Computed values

r²SCAN+rVV10 gives BrEu2P in R-3m, No. 166 a mean Bader basin volume (Eu) of 21.3 Å³, a mean Bader basin volume (P) of 35.0 Å³ and a mean Bader basin volume (Br) of 35.7 Å³.
r2SCAN meta-GGA predicts that MoVW6 in Cmmm, No. 65 has a mean Bader basin volume (V) of 10.1 Å³, a mean Bader basin volume (W) of 16.6 Å³ and a mean Bader basin volume (Mo) of 14.9 Å³.
r2SCAN meta-GGA gives Cu2Ga5La5 in C2/m, No. 12 a mean Bader basin volume (La) of 24.9 Å³, a mean Bader basin volume (Cu) of 19.3 Å³ and a mean Bader basin volume (Ga) of 27.5 Å³.
r2SCAN meta-GGA predicts that ordered AuIn0.5Ga0.5 in C2/m, No. 12 has a mean Bader basin volume (Au) of 25.1 Å³, a mean Bader basin volume (In) of 19.1 Å³ and a mean Bader basin volume (Ga) of 14.0 Å³.
r²SCAN+rVV10 predicts that C4H16ClN8NpO6 in C2/c, No. 15 has a mean Bader basin volume (Np) of 15.8 Å³, a mean Bader basin volume (C) of 3.9 Å³, a mean Bader basin volume (O) of 15.5 Å³, a mean Bader basin volume (N) of 16.5 Å³, a mean Bader basin volume (H) of 3.1 Å³ and a mean Bader basin volume (Cl) of 28.7 Å³.
r2SCAN meta-GGA predicts that Sr10Mg5W2Mo3O30 in C2/m has a mean Bader basin volume (Sr) of 15.8 Å³, a mean Bader basin volume (Mg) of 4.4 Å³, a mean Bader basin volume (W) of 8.3 Å³, a mean Bader basin volume (Mo) of 8.2 Å³ and a mean Bader basin volume (O) of 13.2 Å³.
r2SCAN meta-GGA gives Ge3La4Zn in Pmm2, No. 25 a mean Bader basin volume (La) of 26.4 Å³, a mean Bader basin volume (Zn) of 25.3 Å³ and a mean Bader basin volume (Ge) of 29.2 Å³.
r²SCAN+rVV10 predicts that EuRbS4Si in P212121, No. 19 has a mean Bader basin volume (Rb) of 28.5 Å³, a mean Bader basin volume (Eu) of 17.9 Å³, a mean Bader basin volume (Si) of 5.4 Å³ and a mean Bader basin volume (S) of 32.4 Å³.
r2SCAN meta-GGA predicts that InPt2Si2 in C2/m, No. 12 has a mean Bader basin volume (Pt) of 21.4 Å³, a mean Bader basin volume (In) of 17.5 Å³ and a mean Bader basin volume (Si) of 12.7 Å³.
r2SCAN meta-GGA gives NaLi2CeSb2 in P-3m1 a mean Bader basin volume (Na) of 9.6 Å³, a mean Bader basin volume (Li) of 4.0 Å³, a mean Bader basin volume (Ce) of 24.2 Å³ and a mean Bader basin volume (Sb) of 52.0 Å³.
r2SCAN meta-GGA predicts that AuMgZn4 in Cmcm, No. 63 has a mean Bader basin volume (Mg) of 6.3 Å³, a mean Bader basin volume (Au) of 23.5 Å³ and a mean Bader basin volume (Zn) of 16.8 Å³.
r2SCAN meta-GGA gives BiGaIr2Nb2 in I-42d, No. 122 a mean Bader basin volume (Nb) of 15.1 Å³, a mean Bader basin volume (Ir) of 24.2 Å³, a mean Bader basin volume (Ga) of 15.2 Å³ and a mean Bader basin volume (Bi) of 23.5 Å³.
r2SCAN meta-GGA predicts that ZrPdAgAl in F-43m has a mean Bader basin volume (Zr) of 13.7 Å³, a mean Bader basin volume (Pd) of 22.5 Å³, a mean Bader basin volume (Ag) of 20.5 Å³ and a mean Bader basin volume (Al) of 12.2 Å³.
r2SCAN meta-GGA predicts that Na2CdTiF8 in Cmmm has a mean Bader basin volume (Na) of 8.1 Å³, a mean Bader basin volume (Cd) of 16.2 Å³, a mean Bader basin volume (Ti) of 6.5 Å³ and a mean Bader basin volume (F) of 16.2 Å³.
r2SCAN meta-GGA gives AuNbNi in P-6m2, No. 187 a mean Bader basin volume (Nb) of 13.7 Å³, a mean Bader basin volume (Ni) of 13.0 Å³ and a mean Bader basin volume (Au) of 18.5 Å³.
r2SCAN meta-GGA predicts that SiTiZn2 in P4/mmm, No. 123 has a mean Bader basin volume (Ti) of 10.4 Å³, a mean Bader basin volume (Zn) of 13.8 Å³ and a mean Bader basin volume (Si) of 18.1 Å³.
r2SCAN meta-GGA gives Ba2CuGa3Pd4 in P-4m2, No. 115 a mean Bader basin volume (Ba) of 24.8 Å³, a mean Bader basin volume (Pd) of 22.8 Å³, a mean Bader basin volume (Cu) of 16.2 Å³ and a mean Bader basin volume (Ga) of 17.3 Å³.
r2SCAN meta-GGA predicts that As2SrV2 in I4/mmm, No. 139 has a mean Bader basin volume (Sr) of 19.2 Å³, a mean Bader basin volume (V) of 12.9 Å³ and a mean Bader basin volume (As) of 29.1 Å³.
r2SCAN meta-GGA gives F17La5Sr in P1, No. 1 a mean Bader basin volume (Sr) of 16.4 Å³, a mean Bader basin volume (La) of 17.2 Å³ and a mean Bader basin volume (F) of 13.3 Å³.
r2SCAN meta-GGA predicts that InNb4Ta3 in P4/mmm, No. 123 has a mean Bader basin volume (Ta) of 19.1 Å³, a mean Bader basin volume (Nb) of 17.4 Å³ and a mean Bader basin volume (In) of 20.4 Å³.
r2SCAN meta-GGA gives LiTl2Np3O12 in R-3m a mean Bader basin volume (Li) of 2.9 Å³, a mean Bader basin volume (Tl) of 35.5 Å³, a mean Bader basin volume (Np) of 13.3 Å³ and a mean Bader basin volume (O) of 15.8 Å³.
r2SCAN meta-GGA predicts that YZr2Zn in P4mm has a mean Bader basin volume (Y) of 19.4 Å³, a mean Bader basin volume (Zr) of 24.1 Å³ and a mean Bader basin volume (Zn) of 24.1 Å³.
r²SCAN+rVV10 gives La4SiTe2S in P2/m a mean Bader basin volume (La) of 24.0 Å³, a mean Bader basin volume (Si) of 35.9 Å³, a mean Bader basin volume (Te) of 41.9 Å³ and a mean Bader basin volume (S) of 30.4 Å³.
r2SCAN meta-GGA gives GeO5Sn3 in P21, No. 4 a mean Bader basin volume (Sn) of 22.6 Å³, a mean Bader basin volume (Ge) of 8.2 Å³ and a mean Bader basin volume (O) of 14.5 Å³.
r²SCAN+U gives Tl3NiMn2Cl9 in P-3m1 a mean Bader basin volume (Tl) of 30.5 Å³, a mean Bader basin volume (Ni) of 10.2 Å³, a mean Bader basin volume (Mn) of 10.9 Å³ and a mean Bader basin volume (Cl) of 27.0 Å³.
r2SCAN meta-GGA predicts that Ag3Cu2Pd2 in Cmmm, No. 65 has a mean Bader basin volume (Pd) of 16.6 Å³, a mean Bader basin volume (Cu) of 11.5 Å³ and a mean Bader basin volume (Ag) of 16.2 Å³.
r2SCAN meta-GGA gives Li2CdHfF8 in I-4 a mean Bader basin volume (Li) of 3.1 Å³, a mean Bader basin volume (Cd) of 13.2 Å³, a mean Bader basin volume (Hf) of 9.2 Å³ and a mean Bader basin volume (F) of 13.3 Å³.
r2SCAN meta-GGA predicts that Pd4AgAu3 in P2/m has a mean Bader basin volume (Pd) of 15.4 Å³, a mean Bader basin volume (Ag) of 15.2 Å³ and a mean Bader basin volume (Au) of 17.4 Å³.
r2SCAN meta-GGA predicts that Cu2LaSi2 in I4/mmm, No. 139 has a mean Bader basin volume (La) of 20.5 Å³, a mean Bader basin volume (Cu) of 14.3 Å³ and a mean Bader basin volume (Si) of 18.0 Å³.
r2SCAN meta-GGA gives CuGaMg in Pnma, No. 62 a mean Bader basin volume (Mg) of 6.3 Å³, a mean Bader basin volume (Cu) of 20.7 Å³ and a mean Bader basin volume (Ga) of 20.4 Å³.
r2SCAN meta-GGA gives C3N6Y2 in R-3c, No. 167 a mean Bader basin volume (Y) of 13.5 Å³, a mean Bader basin volume (C) of 7.0 Å³ and a mean Bader basin volume (N) of 20.0 Å³.
r2SCAN meta-GGA gives Ga2Pt8Sn in C2/m, No. 12 a mean Bader basin volume (Pt) of 17.4 Å³, a mean Bader basin volume (Ga) of 9.9 Å³ and a mean Bader basin volume (Sn) of 14.3 Å³.